Calculated properties

clean tungsten (110) surface, MoF6 adsorbed on a full inhibitor layer of butanethiol (bound by BuSH → C4H9S* + ½ H2; 6.1 per nm²), 1.48 nm² of surface per supercell by transition-state theory on optB88-vdW//r2SCAN+rVV10 (remark: not checked against measurements; each molecule is taken to wait as the bound ion; the adsorbed precursor is ionized, so this holds only at about one per cell; with estimated vibrations) → Arrhenius activation energy of molecular desorption (400 °C) 1.42 eV, log10 of the rate constant of molecular desorption in s⁻¹ (250 °C) 1.6, log10 of the rate constant of molecular desorption in s⁻¹ (400 °C) 4.7, log10 of the rate constant of molecular desorption in s⁻¹ (550 °C) 6.6
(101)-oriented α-cristobalite SiO₂ with single ≡Si–OH groups at a surface concentration of 4.9 nm⁻², methoxo(methyl)bis(methylcyclopentadienyl)hafnium adsorbed, 1.63 nm² of surface per supercell by transition-state theory on optB88-vdW//r2SCAN+rVV10 (remark: not checked against measurements) → Arrhenius activation energy of molecular desorption (250 °C) 1.21 eV, log10 of the rate constant of molecular desorption in s⁻¹ (150 °C) 5.1, log10 of the rate constant of molecular desorption in s⁻¹ (250 °C) 7.9, log10 of the rate constant of molecular desorption in s⁻¹ (350 °C) 9.8, log10 of the rate constant of molecular desorption in s⁻¹ (450 °C) 11.1